Simulation summary

With GGA-PBEsol, we obtain for AlTi₃C (Pm3̄m) a near-Fermi-level density of states (DOS, window half-width ≈ 0.4 eV) of 0.664 states/eV per atom.

Calculations on an arsenic substitutional on oxygen (next to 5 Li and 1 Nb) in Li₃NbO₄ (lithium orthoniobate) (I4̄3m) (sublattice concentration 1/16) with r²SCAN yield a total spin magnetic moment of the cell of 1 μ_B and a maximum local spin moment of 0.439 μ_B.

With HSE, we obtain for Cl substituting for S in Cd4SSe3 (Pmm2) (1 in 4) (remark: doubtful: it includes the strain energy of another functional's geometry) a substitution energy E_sub of 0.74 eV.

Calculations on Rh₆Ti₂B (Fm3̄m) with SCAN+rVV10 yield a near-Fermi-level density of states (DOS, window half-width ≈ 0.2 eV) of 0.532 states/eV per atom.

With HSE, we obtain for Ga₂Ru₈TaZr₅ (P2/m) a formation energy per atom of -0.87 eV/atom.

With r²SCAN, we obtain for Zr4TiZn (P4/mmm) a V/N of 20.7 Å³/atom.

With r2SCAN+D3(BJ), we obtain for SnAsSe₃ (R3m) a formation energy per atom of -0.23 eV/atom.

With HSE, we obtain for Zn₂RuSc₂(101) (I4/mmm) (t_film = 9.4 Å) (remark: doubtful) a near-Fermi-level density of states (DOS, window half-width ≈ 0.2 eV) of 0.233 states/eV per atom.

Calculations on AlInSc₄(112̄0) (P6̄m2) (t_film = 9.8 Å) with MACE-MPA-0 (machine-learned potential) yield a surface energy per unit area of 1.11 J/m^2.

With r²SCAN, we obtain for Al₄GaP₄As (Cm) a V/N of 20.9 Å³/atom.

Calculations on CoPt3Ni2Al5Cd (P1) (far pair) with GGA-PBEsol (remark: not the ground state; doubtful: the cell, or its vacuum, may be too small for this result) yield a pair interaction energy E_int (negative values indicate attraction) of 0.082 eV.

Calculations on a neutral tantalum antisite on the lithium site in AlIrTaLi (F4̄3m) (32 atoms/cell) with r²SCAN (remark: doubtful: the moment doesn't fit the electron count, so bands are partly filled on this k-mesh) yield a total spin magnetic moment of the cell of 2.214 μ_B and a maximum local spin moment of 0.784 μ_B.

Calculations on Ag2TeI4 (I4/m) with LDA yield a theoretical band gap Eg of 1.38 eV.

With GGA-PBEsol, we obtain for CoAg₂Ca₂O₂S₂ (I4/mmm) (remark: doubtful: the average over energy may be far from the value at the Fermi level itself, and can even change the other way) a near-Fermi-level density of states (DOS, window half-width ≈ 0.4 eV) of 0.417 states/eV per atom.

Calculations on a 2D form of ZrSHCl (R3m) (layer number N = 1) with mBEEF yield a hole conductivity effective mass (directional harmonic mean) of 0.641 m_0.

With r²SCAN, we obtain for GaZn₈Ni₆(0001) (R3̄) (t_film = 9.7 Å) a workfunction of 4.20 eV.